- amorphous GaZnO_x (Ga/Zn = 1/2), Zn atom (neighbours O at 1.92, 1.95, 2.04 and 2.23 Å; nearest metal Zn at 2.87 Å; 5.14 Å from the defect) at an O vacancy holding one H (charge 0; as H on metal; the missing O was bonded to 1 Ga and 3 Zn; nearest metals Ga at 1.7 Å, Zn at 2.0 Å, Zn at 2.8 Å, Zn at 3.1 Å and Ga at 3.5 Å): HSE06 on r2SCAN geometries (remark: not checked against measurements; a learned potential made the glass; the structure isn't a minimum in HSE06; it may ionize in a larger cell; the isotropic part lacks core polarization; this form is never the stable one in HSE06) isotropic ⁶⁷Zn hyperfine coupling 41.9 MHz, principal ⁶⁷Zn hyperfine value (smallest in size) 39.6 MHz, principal ⁶⁷Zn hyperfine value (middle in size) 40.3 MHz, principal ⁶⁷Zn hyperfine value (largest in size) 45.7 MHz
- amorphous InZnO_x (In/Zn = 1/3), O atom (bonded to 5 Zn; 2.96 Å from the defect) at interstitial H (charge -1; as H on metal; nearest metals Zn at 1.5 Å, Zn at 1.8 Å, Zn at 2.1 Å, Zn at 2.7 Å and Zn at 3.1 Å): r2SCAN (remark: not checked against measurements; a learned potential made the glass; usually not the lowest form at this charge; without the cell's charged background, about 0.2 eV higher per unit of positive charge; with the core hole its sign may differ) initial-state O 1s binding-energy shift (relative to its element's mean in the defect-free film) -0.02 eV, initial-state O 1s binding-energy shift (relative to the same atom without the defect) 0.04 eV